Computed values

According to r2SCAN+U, tetragonal MnFe2O2F4 in No. 136 has a volume of 11.5 Å^3/atom.

At the HSE level, tetragonal CaCuSF in No. 129 shows a net spin moment of 0.00 μB/atom.

At the r2SCAN+U level, MgMn4O8 in P-1 shows an enthalpy of formation of -2.07 eV per atom.

At the HSE level, trigonal LiLaMgSb2 in No. 156 shows a calculated smallest valence-to-conduction band separation at the same k-point of 1.67 eV.

According to r²SCAN, triclinic La4Cu3IrO12 in No. 2 has a volume of 12.2 Å^3/atom.

At the r2SCAN+rVV10 level, Na2S3 in Cmc21 shows a density ρ of 2.27 g cm⁻³, a decomposition energy (negative if stable) of 23 meV per atom and an atomization energy per atom of 3.11 eV per atom.

At the HSE level, ε-iron oxyhydroxide in No. 31 shows a calculated E_gap of 3.27 eV.

At the r²SCAN level, tetragonal Y3UN4 in No. 139 shows an enthalpy of formation of -1.85 eV per atom.

According to r²SCAN, CuZr2S4 in Fd-3m has a volume of 20.1 Å^3/atom.

According to GGA-PBE, monoclinic LuCu5S4 in No. 10 (nonmagnetic calculation) has a volume of 16.9 Å^3/atom.

At the r²SCAN level, orthorhombic ScCoAl in No. 62 shows a calculated E_gap of 0.00 eV.

At the GGA-PBE level, orthorhombic Tl2WO4 (thallium tungstate) in No. 43 shows a net spin moment of 0.00 μB/atom.